Computed values

[r²SCAN+rVV10] a free-standing (112) film of 10 cation layers cut from tetragonal (P42/nmc) ZrO2, indexed on a 3.6 × 3.6 × 5.2 Å cell, bare (remark: not checked against measurements): ⟨M–O⟩ bond length of 2-coordinated surface O atoms = 2.04 angstrom, average Bader charge of 2-fold coordinated surface O = -1.26 e, ⟨M–O⟩ bond length of 3-coordinated surface O atoms = 2.12 angstrom, average Bader charge of 3-fold coordinated surface O = -1.32 e
[r²SCAN+rVV10] isolated slab with 3 metal-atom layers built from bulk ferroelectric Pca21 HfO₂ in the (011) orientation, polar axis c, bare, faces named by its polarization as cut (remark: not checked against measurements; the film left that phase as it relaxed, and what it became depends on the search): avg. O bond length (O CN = 2, negative polar face) = 1.97 angstrom, Bader charge averaged over O atoms bound to 2 cations on the face with negative polarization charge = -1.22 e, avg. O bond length (O CN = 3, negative polar face) = 2.11 angstrom, Bader charge averaged over O atoms bound to 3 cations on the face with negative polarization charge = -1.34 e
[r²SCAN+rVV10] isolated slab with 4 metal-atom layers built from bulk ferroelectric Pca21 Hf₀.₅Zr₀.₅O₂ in the (111) orientation, polar axis c, Hf and Zr in alternate planes, bare (remark: not checked against measurements): avg. O bond length (O CN = 2, negative polar face) = 1.99 angstrom, Bader charge averaged over O atoms bound to 2 cations on the face with negative polarization charge = -1.25 e, avg. O bond length (O CN = 3, negative polar face) = 2.14 angstrom, Bader charge averaged over O atoms bound to 3 cations on the face with negative polarization charge = -1.33 e, avg. O bond length (O CN = 4, negative polar face) = 2.20 angstrom, Bader charge averaged over O atoms bound to 4 cations on the face with negative polarization charge = -1.33 e
[r²SCAN+rVV10] isolated slab of 10 cation layers cleaved from bulk rutile TiO₂ (P42/mnm) along the (101) plane, bare (remark: not checked against measurements): ⟨M–O⟩ bond length of 2-coordinated surface O atoms = 1.84 angstrom, average Bader charge of 2-fold coordinated surface O = -1.10 e, ⟨M–O⟩ bond length of 3-coordinated surface O atoms = 2.01 angstrom, average Bader charge of 3-fold coordinated surface O = -1.22 e
[r²SCAN+rVV10] a free-standing (001) film of 7 cation layers cut from θ (C2/m) Al2O3, indexed on a 11.8 × 2.9 × 5.6 Å cell, bare (remark: not checked against measurements): ⟨dM–O⟩ for μ_2-O at the higher-E_vac surface = 1.66 angstrom, mean Bader charge on O atoms coordinated to 2 cations on the higher-vacuum-level face = -1.61 e, ⟨dM–O⟩ for μ_3-O at the higher-E_vac surface = 1.86 angstrom, mean Bader charge on O atoms coordinated to 3 cations on the higher-vacuum-level face = -1.66 e, ⟨dM–O⟩ for μ_4-O at the higher-E_vac surface = 1.98 angstrom, mean Bader charge on O atoms coordinated to 4 cations on the higher-vacuum-level face = -1.68 e
[r²SCAN+rVV10] isolated slab of 6 cation layers cleaved from bulk rutile GeO₂ (P42/mnm) along the (001) plane, bare (remark: not checked against measurements): ⟨M–O⟩ bond length of 2-coordinated surface O atoms = 1.87 angstrom, average Bader charge of 2-fold coordinated surface O = -1.18 e
[r²SCAN+rVV10] free-standing wurtzite (P6_3mc) ZnO(112̄0) slab with 10 cation layers, with 1 × (3 O replaced by 2 N) on each face per 29 Å² cell (remark: not checked against measurements): ⟨M–O⟩ bond length of 2-coordinated surface O atoms = 1.80 angstrom, average Bader charge of 2-fold coordinated surface O = -1.14 e